Simulation summary

trigonal Tl2As2SnS6 (No. 147) by PBE → lowest zone-centre optic mode frequency (negative when imaginary) 32.29 cm⁻¹
SrCd2F6 (P-3m1) by PBEsol → lowest zone-centre optic mode frequency (negative when imaginary) 69.99 cm⁻¹, relative permittivity εr (electronic contribution, averaged over directions) 2.685, n_avg (long-wavelength limit, mean over directions) 1.639, refractive index difference ne − no -0.012
rutile SnO2 by rigid-ion Morse (force field) → lowest zone-centre optic mode frequency (negative when imaginary) 171.5 cm⁻¹
tetragonal HfSi5N8 (No. 82) by GFN1-xTB (tight binding) → lowest zone-centre optic mode frequency (negative when imaginary) 101.9 cm⁻¹
hexagonal Ru3Rh (No. 187) by PBEsol → lowest zone-centre optic mode frequency (negative when imaginary) 129.4 cm⁻¹
tetragonal KScZr2O6 (No. 123) by MACE-MPA-0+D3(BJ) (machine-learned potential) → lowest zone-centre optic mode frequency (negative when imaginary) -315.5 cm⁻¹
orthorhombic ordered Mg0.8Hg0.2Te (No. 44) by LDA (remark: doubtful: the cell isn't fully relaxed) → lowest zone-centre optic mode frequency (negative when imaginary) 23.73 cm⁻¹
trigonal ordered In0.5Ga0.5Sb (No. 156) by MACE-MPA-0 (machine-learned potential) → lowest zone-centre optic mode frequency (negative when imaginary) 32.58 cm⁻¹